DFT results

Task: estimate the DFT-r2SCAN result for an O atom (neighbours Ga at 1.87 Å (which has 4 O), Ga at 1.91 Å (4 O), Ga at 1.93 Å (5 O); 2.3 Å from the defect) at an O vacancy (charge +2; the missing O was bonded to 3 Ga; nearest metals Ga at 2.0 Å, Ga at 2.1 Å, Ga at 2.7 Å, Ga at 3.0 Å and Ga at 3.0 Å) in am-Ga2O3 (remark: not checked against measurements; a learned potential made the glass; without the cell's charged background, about 0.2 eV higher per unit of positive charge; with the core hole its sign may differ).
Answer: initial-state O 1s core-level shift (CLS) from the mean O binding energy in the defect-free film 0.81 eV and initial-state contribution to the O 1s binding energy shift, referenced to the same atom with no defect present 0.98 eV

Q: What does HSE06-D3(BJ)//r2SCAN+rVV10 give for the etch reaction ZnF2(s) + 2 NH3(g) → ZnF2(NH3)2(g) of ZnF2(s) (P42/mnm) (remark: only r2SCAN+rVV10 has a lab check's verdict)?
A: The energy change of the overall reaction per etched atom is 0.85 eV.

Task: estimate the rev-vdW-DF2 result for the reaction SiF2I* → SiF2* + I* on Si-terminated CoSi2(111) (remark: this method missed its lab check).
Answer: transition-state energy relative to the adsorbed reactant 0.05 eV

Q: What does ωB97M-V//ωB97X-D3(BJ) give for the gas-phase dissociative ionization e⁻ + AlMe2(GeH3) → AlMe(GeH3)⁺ + CH3 + 2 e⁻ (remark: not checked against measurements)?
A: The thermochemical reaction threshold ΔE(0 K) is 9.64 eV.